Calculated properties

| Compound | Case | Theory | Remark | out-of-plane internal field E_int in the film (positive if parallel to the polarization) [MV/cm] |
|---|---|---|---|---|
| polar Pca2_1 HfO2(001) slab between two IrAl(110) electrodes held at the same potential | 8-cation-layer monodomain film, abrupt interfaces, CsCl-type IrAl electrodes strained to match, cubic fluorite as the polarization reference | PBEsol on r2SCAN+rVV10 geometries | not checked against measurements; sensitive to the k-mesh | 1.6 |
| ferroelectric Pca2_1 Hf0.5Zr0.5O2(001) film sandwiched between Mo(110) electrodes under short-circuit conditions | sharp-interface monodomain model, 8 cation planes, ordered alloy supercell, Mo (bcc, Im-3m) strained to the film's in-plane cell, cubic fluorite reference for P | LDA on r2SCAN+rVV10 geometries | not checked against measurements | -0.4 |
| FE Hf0.5Zr0.5O2(111) (Pca2_1) between (111)-oriented platinum plates with no voltage across them | 6 cation planes thick, ordered alloy, fcc Pt strained to fit the film, abrupt single-domain model, polarization counted from cubic fluorite, with 1/2 O added for each outermost cation at its top interface, polarized away from the top interface | TASK on r2SCAN+rVV10 geometries | not checked against measurements; an electrode reconstructed | -6.0 |
| a shorted capacitor of polar (Pca21) Hf0.5Zr0.5O2 (001) between RuAl(110) electrodes | 8 cation planes thick, ordered alloy, CsCl-type RuAl strained to fit the film, abrupt single-domain model, polarization counted from cubic fluorite, with 1/2 O added for each outermost cation at its top interface, polarized away from the top interface | TASK on r2SCAN+rVV10 geometries | not checked against measurements | 0.1 |
| a shorted capacitor of polar (Pca21) Hf0.5Zr0.5O2 (001) between W(110) electrodes | 8 cation planes thick, ordered alloy, bcc W strained to fit the film, abrupt single-domain model, polarization counted from cubic fluorite, with 1 O removed for each outermost cation at its top interface, polarized away from the top interface | RPBE on r2SCAN+rVV10 geometries | not checked against measurements | 3.3 |
| FE PbTiO3 (tetragonal, P4mm, (001) orientation) between the Co-terminated faces of two CoAl(001) electrodes shorted together | 16-cation-plane film, TiO2-terminated at the bottom and PbO-terminated at the top, CoAl (CsCl type) strained to the film in-plane lattice, sharp interfaces, single domain, polarization up, toward the top electrode | RPBE on r2SCAN+rVV10 geometries | not checked against measurements; carriers spilled into the film in r2SCAN+rVV10, so barriers and fields reflect a pinned band edge, not the interface | -3.0 |
| short-circuited TiN(111)/Hf0.5Zr0.5O2(001)/TiN(111) capacitor with a polar Pca2_1 film and N-terminated electrodes | cation-ordered monodomain film of 10 cation layers, rocksalt TiN electrodes strained to the film lattice, sharp interfaces, P relative to cubic fluorite | LDA on r2SCAN+rVV10 geometries | not checked against measurements; an electrode reconstructed | 6.8 |
| MFM capacitor at 0 V (ferroelectric: tetragonal P4mm BaTiO3 (001), both electrodes: Pt (001)) | 17 cation planes thick, ending in TiO2, fcc Pt strained to fit the film, abrupt single-domain model, with Al in place of all the outermost cations at its top interface, polarized toward the top interface, reached by spontaneous reversal from the opposite polarity | TASK on r2SCAN+rVV10 geometries | not checked against measurements; carriers spilled into the film in r2SCAN+rVV10, so barriers and fields reflect a pinned band edge, not the interface | -1.9 |
| a shorted capacitor of tetragonal (P4mm) PbZr0.5Ti0.5O3 (001) between TiC(001) electrodes | 16 cation planes thick, ending in (Zr,Ti)O2 below and PbO above, ordered alloy, rock-salt TiC strained to fit the film, abrupt single-domain model, polarized away from the top interface | RPBE on r2SCAN+rVV10 geometries | not checked against measurements; the electrode is strained by up to 7.7%; carriers spilled into the film in r2SCAN+rVV10, so barriers and fields reflect a pinned band edge, not the interface | -4.7 |
| FE Hf0.5Zr0.5O2(001) (Pca2_1) between (001)-oriented niobium plates with no voltage across them | sharp-interface monodomain model, 8 cation planes, ordered alloy supercell, Nb (bcc, Im-3m) strained to the film's in-plane cell, cubic fluorite reference for P | PBEsol on r2SCAN+rVV10 geometries | not checked against measurements | -1.5 |